Ti$_{3}$MoAlCo (Amm2); DFT-r2SCAN; density of states within about 0.4 eV of the Fermi level 0.682 states/eV per atom; spin polarisation near the Fermi level 14.41 %; largest spin moment on one atom 1.573 μB; energy of mixing from Ti3MoAl2 and Ti3MoCo2 in the Cmmm structure 38.49 meV/atom
TaMoN (P4/nmm), Se substitutional on N, doped with 12.5% selenium; vdW-DF; density of states within about 0.4 eV of the Fermi level 0.292 states/eV per atom
Ba$_{3}$CaIr$_{2}$O$_{9}$ (P$\bar{3}$m1), N substitutional on O (next to 2 Ir), doped with 11.1% nitrogen; r²SCAN+D3(BJ); density of states within about 0.4 eV of the Fermi level 0.209 states/eV per atom; spin polarisation near the Fermi level -32.65 %; net spin moment of the cell 0.998 μB; largest spin moment on one atom 0.209 μB
Nb2Al3 (Fdd2); AM05; density of states within about 0.4 eV of the Fermi level 0.551 states/eV per atom
Cr3Si-type triniobium aluminide; DFT-HSE06; density of states within about 0.4 eV of the Fermi level 1.008 states/eV per atom
Sr2Fe3O3S2 (Pbam), Cl substituting for S, 1 in 8; r²SCAN+rVV10; density of states within about 0.4 eV of the Fermi level 0.207 states/eV per atom; spin polarisation near the Fermi level -86.97 %; net spin moment of the cell 47 μB; largest spin moment on one atom 3.464 μB
Zr5Ir3 (P63/mcm), Au substituting for Ir, 16.7% Au; TASK; density of states within about 0.4 eV of the Fermi level 0.781 states/eV per atom
ZrRuSb (F-43m), Pb substituting for Sb, 12.5% Pb; DFT-r2SCAN; density of states within about 0.4 eV of the Fermi level 1.060 states/eV per atom
V$_{5}$Mn$_{6}$Ga (C2/m), Ta substitutional on vanadium (site 2 of 3), on 1 of 10 sublattice sites; vdW-DF2 (remark: doubtful); density of states within about 0.4 eV of the Fermi level 0.716 states/eV per atom; spin polarisation near the Fermi level -41.26 %; net spin moment of the cell 3.647 μB; largest spin moment on one atom 0.939 μB
MoAlGe (Fmm2); DFT-PBEsol; density of states within about 0.4 eV of the Fermi level 0.613 states/eV per atom
Pt$_{2}$Sn$_{3}$ (P6$_{3}$/mmc), Ge substitutional on Pt, doped with 25% germanium; DFT-PBEsol; density of states within about 0.4 eV of the Fermi level 0.409 states/eV per atom
LuSc3Ni2Ga2 (I4mm); DFT-PBEsol; density of states within about 0.4 eV of the Fermi level 0.616 states/eV per atom; energy of mixing from Sc2NiGa and Lu2NiGa in the P4/mmm structure 4.513 meV/atom